DFT results

compound; symmetry; theory; remark; result
triclinic K3Na2AlGe2S8; #1; r2SCAN; -; "crystallographic density Dx 2.29 g cm⁻³; energy above the lowest-energy combination of other phases 47 meV/atom; cohesive energy (E_coh) 3.61 eV/atom"
Na3W2O7; Cmc21; r2SCAN+rVV10, from the optical spectrum; -; intraband plasma energy ħω_p 2.82 eV
rhombohedral CuZr2N3; #166; r2SCANh; -; computed energy band gap 2.28 eV
triclinic RbCrTiV2O8; #2; r2SCAN+U; without scattering by spins; "a-axis lattice thermal conductivity κ_lat at 300 K (r2SCAN+U, phonon BTE) 3.24 W/m·K; lattice contribution to the thermal conductivity along b at 300 K (Peierls–Boltzmann equation, r2SCAN with a Hubbard U correction) 8.54 W/m·K; κph ∥ c (300 K, BTE, r2SCAN with Hubbard U) 3.67 W/m·K; maximum directional κL at 300 K from the r2SCAN+U phonon Boltzmann transport equation 8.55 W/m·K; κl,avg (300 K, isotopically pure, BTE, r²SCAN+U) 5.04 W/m·K"